Computed values

Within RPBE on rescaled rev-vdW-DF2 geometries, N in place of one Ni atom 2.1 Å below the Al/Ni-terminated NiAl(110) surface (N relaxes off the site) (remark: the same calculation in rev-vdW-DF2 missed its lab check on pure metals; metastable, as the impurity lies lower away from the site) is found to have a substitution energy (N taken from gaseous NH3 minus 3/2 H2, Ni returned to ferromagnetic solid Ni) of 2.62 eV and a segregation energy (from the like site 4.2 Å deep, negative if this site is favored) of -0.04 eV.

An O atom (bonded to 1 Ga and 2 Zn; 2.88 Å from the defect) at interstitial H (charge -1; as a hydroxyl; nearest metals Ga at 2.4 Å, Ga at 2.5 Å, Zn at 2.5 Å, Zn at 3.2 Å and In at 3.4 Å) in low-density amorphous structure of InGaZnO4 at 4.75 grams per cubic centimetre was studied in HSE06 on r2SCAN geometries (remark: such values missed their lab check; a learned potential made the glass; metals trap two of the electrons, and in HSE06 such forms are almost never as stable as charge +1; includes a lasting rearrangement of the glass), where its quadrupole coupling C_Q of ¹⁷O equals 5.28 MHz.

One NO molecule in amorphous SiOCN (hydrogen content 11 at.%, cell composition Si40O40N18C10H14) (at one cell's bottleneck, in a ring of 8 Si, 1 C, 2 N and 5 O atoms, centred 2.2 Å from the nearest atom of the undisturbed glass, closest contact O to H 2.24 Å, at the transition state) was studied in r2SCAN+rVV10 (remark: the glass is a bond-switching model; the search can miss sites where the gas takes an electron or reacts; the top is approximate, as no saddle converged), where its Bader charge of the molecule equals -0.04 e, its share of the free molecule's spin that stays on it equals 0.96, its bond length in the molecule equals 1.168 Å, its largest displacement of an atom of the glass equals 0.15 Å and its strain energy of the glass equals 0.06 eV.

the gas-phase ligand-exchange reaction WCl5 + Si2H6 → WHCl4 + SiH3SiH2Cl was studied in transition-state theory with Eckart tunneling on r2SCAN-D4//ωB97X-D3(BJ) (remark: not checked against measurements; strong spin-orbit coupling is left out), where its log10 of the rate constant in cm³ molecule⁻¹ s⁻¹ (100 °C, high-pressure limit) equals -23.0, its log10 of the rate constant in cm³ molecule⁻¹ s⁻¹ (200 °C, high-pressure limit) equals -21.2, its log10 of the rate constant in cm³ molecule⁻¹ s⁻¹ (300 °C, high-pressure limit) equals -20.0 and its log10 of the rate constant in cm³ molecule⁻¹ s⁻¹ (400 °C, high-pressure limit) equals -19.1.

Within r2SCAN with HSE06 band edges, a copper-for-silicon substitution (CuSi) in alpha-quartz SiO2 (remark: the carriers may be the host's own; a charge may not be stable; this method missed its lab check) is found to have a highest stable charge of 1 e.

Within hybrid DFT (HSE06), hexagonal wurtzite Al0.67Sc0.33N with compensating cation and N vacancies at sublattice site fractions of 2.08% and 2.08% respectively (0 GPa, Al31Sc16N47 quasirandom supercell, single configuration) is found to have a longitudinal sound speed along c at open circuit of 8.46 km/s.

H loss from cyclo[C(CH2CH3)CH2CH2CH2CH2]* to the surface, giving cyclo[C(CH2CH3)CH2CH2CH2CH]* + H*, on Ru(10-11) was studied in harmonic transition-state theory on RPBE//rev-vdW-DF2, where its log10 of the forward rate constant in s⁻¹ (200 °C) equals 12.4, its log10 of the forward rate constant in s⁻¹ (300 °C) equals 12.5, its log10 of the forward rate constant in s⁻¹ (400 °C) equals 12.5 and its log10 of the backward rate constant in s⁻¹ (300 °C, per site at unit coverages) equals 7.6.

Within DFT (r2SCAN), a vacancy of S in 2H-MoS2 [P63/mmc] (2H polytype, at the measured lattice, charge 0) (remark: such values missed their lab check, which had only other elements) is found to have an initial-state Mo 3d binding-energy shift from the perfect crystal (mean over 3 atoms 2.4 Å from the defect's centre) of -0.03 eV, an initial-state S 2p binding-energy shift from the perfect crystal (mean over 6 atoms 3.1 Å from the defect's centre) of 0.01 eV, an initial-state S 2p binding-energy shift from the perfect crystal (one atom 3.2 Å from the defect's centre) of -0.10 eV, an initial-state S 2p binding-energy shift from the perfect crystal (mean over 3 atoms 3.6 Å from the defect's centre) of -0.01 eV, an initial-state Mo 3d binding-energy shift from the perfect crystal (mean over 2 atoms 3.9 Å from the defect's centre) of 0.02 eV and an initial-state Mo 3d binding-energy shift from the perfect crystal (one atom 4.0 Å from the defect's centre) of 0.02 eV.

Within r2SCAN (VASP), the H interstitial at the (4,4) quadruple Shockley stacking fault on the (0001) plane of SiC [P6_3mc, #186] (4H, Zhdanov symbol read toward the Si-face, q = +1, referenced to its lowest-energy site in bulk on the low-energy side of the polar stacking fault) (remark: not checked against measurements; a relaxation didn't converge; uncertain by about 0.01 eV from the potential step across the fault) is found to have a site energy (0.6 Å from the fault's middle towards the anion face, beside 1 C) of 0.322 eV, a site energy (0.8 Å from the fault's middle towards the cation face, beside 1 C) of 0.134 eV, a site energy (2.1 Å from the fault's middle towards the cation face, beside 1 C) of 0.159 eV, a site energy (2.2 Å from the fault's middle towards the anion face, beside 1 C) of 0.137 eV, a site energy (2.8 Å from the fault's middle towards the cation face, beside 1 C) of 0.127 eV and a site energy (4.7 Å from the fault's middle towards the anion face, beside 1 C) of 0.074 eV.

Within DFT (r2SCAN), a Zn atom (bonded to 4 O; 2.41 Å from the defect) at an O vacancy (charge +2; the missing O was bonded to 1 In and 3 Zn; nearest metals In at 2.3 Å, Zn at 2.4 Å, Zn at 2.5 Å, Zn at 2.7 Å and Zn at 3.3 Å) in amorphous In-Zn mixed oxide with a molar In-to-Zn ratio of 1:2 (remark: not checked against measurements; a learned potential made the glass; without the cell's charged background, about 0.2 eV higher per unit of positive charge; with the core hole its sign may differ) is found to have an initial-state Zn 1s binding-energy shift (relative to its element's mean in the defect-free film) of -0.01 eV and an initial-state Zn 1s binding-energy shift (relative to the same atom without the defect) of 0.33 eV.

Within PBEsol (partly with r2SCAN force constants) + T-matrix and Boltzmann transport, F on Si's site in diamond cubic Si [Fd-3m] (charge +1, F relaxed off the site, no free-carrier scattering, 1e20 defects/cm³) (remark: the same calculation in r2SCAN missed its lab check on dopants that give free carriers; from a small supercell, whose images affect the defect strongly; rough, as an atom is too loosely held to be harmonic) is found to have a lattice thermal conductivity at 300 K (free paths limited by boundaries to 20 nm) of 10.4 W/(m K), a lattice thermal conductivity at 300 K (free paths limited by boundaries to 100 nm) of 16.3 W/(m K) and a lattice thermal conductivity at 300 K (free paths limited by boundaries to 1000 nm) of 20.6 W/(m K).

The reaction MoCl5 → MoCl4* + Cl* at a full inhibitor layer of bis(dimethylamino)dimethylsilane (bound by SiMe2(NMe2)2 → SiC6H17N2* + ½ H2; 2.0 per nm²) on clean (110) facet of Mo (cell footprint 1.54 nm²) was studied in optB88-vdW//r2SCAN+rVV10 (remark: not checked against measurements; from a constrained structure, not a true saddle; the inhibitors move aside, over an unknown barrier), where its transition-state energy (relative to the separated reactants) equals -5.07 eV.

gaseous TiOF⁻ (triplet, anion of: fluorooxotitanium) was studied in ωB97X-D3(BJ) (remark: a ground state's spin is unsure), where its Hirshfeld charge on the Ti atom equals -0.02 e, its Hirshfeld charge on the O atom equals -0.58 e, its Hirshfeld charge on the F atom equals -0.40 e, its Hirshfeld spin population on the Ti atom equals 2.01, its Hirshfeld spin population on the O atom equals -0.03 and its Hirshfeld spin population on the F atom equals 0.02.

the CsCl-type RuAl(110) / C11b MoSi2(110) junction (stack order bottom → top, 11:8 coincidence-lattice match, strained by at most 2.1%, twist angle 13° between consecutive crystals' close-packed rows) was studied in RPBE (remark: the same calculation in r2SCAN missed its lab check; an idealized interface), where its work of adhesion (between the lower RuAl and the upper MoSi2) equals 3.13 J/m².

Within ωB97M-V//ωB97X-D3(BJ), gaseous InCl2(OtBu) (name: (tert-butoxo)dichloroindium) (remark: not checked against measurements; the ion is at best metastable) is found to have an adiabatic ionization energy of 9.16 eV.

the gas-phase reaction GeH3Et → GeH2Et + H was studied in a collision-limit estimate on r2SCAN-D4//PBE0-D3(BJ) (remark: not checked against measurements), where its log10 of an upper bound on the high-pressure rate constant in s⁻¹ (200 °C) equals -21.1, its log10 of an upper bound on the high-pressure rate constant in s⁻¹ (300 °C) equals -14.4 and its log10 of an upper bound on the high-pressure rate constant in s⁻¹ (400 °C) equals -9.8.